Simulation summary

At the one-shot HSE06 on r²SCAN+rVV10 orbitals and geometries level, an unsupported (101) slab of rutile TiO2 (space group P42/mnm) containing 10 cation layers (clean slab) (remark: this method missed its lab check; the k-mesh can miss a band edge) shows an ionization energy (IE) from the bulk VBM to the mean vacuum level of the two faces of 7.59 eV.
According to one-shot HSE06 on r²SCAN+rVV10 orbitals and geometries, free-standing Al2O3(001) (θ parent phase, C2/m, thickness of 4 cation layers) (indexing cell: 11.8 × 2.9 × 5.6 Å, adsorbates: none) (remark: not checked against measurements; it may have no barrier to the lower form; only metastable; the k-mesh can miss a band edge) has a VBM depth below the mean vacuum level of the two faces of 8.64 eV, a depth of the conduction band minimum below the vacuum level, averaged over both faces of 3.11 eV and a computed band gap (counting any surface states) of 5.53 eV.
At the HSE06 on r²SCAN+rVV10 geometries level, a slab model of the orthorhombic Pbcn HfO2 (100) surface (free-standing, 6 cation layers) (hkl for a 4.9 × 5.7 × 5.2 Å cell, ε_biax = +1.5%, bare) (remark: not checked against measurements; the k-mesh can miss a band edge) shows a VBM depth below the mean vacuum level of the two faces of 8.54 eV, a depth of the conduction band minimum below the vacuum level, averaged over both faces of 2.83 eV and a computed band gap (counting any surface states) of 5.71 eV.
At the r²SCAN+rVV10 level, an isolated slab with 6 metal-atom layers built from bulk P42/nmc ZrO2 in the (101) orientation (indexed on a 3.6 × 3.6 × 5.2 Å cell, bare, doped with 1 La for Zr and 1 interstitial H per 45 Å² cell, dopants in the outermost cation layer) (remark: not checked against measurements; the k-mesh can miss a band edge) shows an IE (dopant-side face) of 5.98 eV, an E_vac − E_VBM at the far surface of 7.15 eV, an EEA at the dopant-side face of 1.74 eV, a χ (surface far from the dopants) of 2.91 eV and a computed band gap (counting any surface states) of 4.24 eV.
At the one-shot HSE06 on r²SCAN+rVV10 orbitals and geometries level, a free-standing Hf0.5Zr0.5O2 slab (parent phase: polar orthorhombic Pca21, orientation: (011), cation layers: 8) (polarization along c, alternating Hf and Zr planes, 1×2 supercell, 1 O²⁻ moved from the negative to the positive surface per 75 Å² cell) (remark: not checked against measurements; the k-mesh can miss a band edge) shows an ionization energy I at the face with positive polarization charge of 6.39 eV, an IP (P⁻ surface) of 6.56 eV, a depth of the conduction band minimum below the vacuum level of the positive polar face of 1.90 eV, an EA (negative polar face) of 2.07 eV and a computed band gap (counting any surface states) of 4.49 eV.
At the one-shot HSE06 on r²SCAN+rVV10 orbitals and geometries level, a free-standing (011) film of 6 cation layers cut from polar orthorhombic (Pca21) ZrO2 (polar axis c, with 1 × (F⁻ added on the positive face and O replaced by F on the negative face) per 38 Å² cell) (remark: this method missed its lab check; the k-mesh can miss a band edge) shows an IE from the bulk valence band edge (P⁺ face) of 9.21 eV and a depth of the bulk valence band maximum below the vacuum level of the negative polar face of 7.35 eV.
At the one-shot HSE06 on r²SCAN+rVV10 orbitals and geometries level, a free-standing (0001) film of 6 cation layers cut from wurtzite (P63mc) AlN (2×2 cell, with 2 × (F⁻ added on the positive face and H⁺ added on the negative face) per 33 Å² cell) (remark: not checked against measurements; sensitive to the arrangement of H; the k-mesh can miss a band edge) shows an ionization energy I at the face with positive polarization charge of 6.14 eV, an IP (P⁻ surface) of 5.64 eV, a depth of the conduction band minimum below the vacuum level of the positive polar face of 4.29 eV, an EA (negative polar face) of 3.78 eV and a computed band gap (counting any surface states) of 1.86 eV.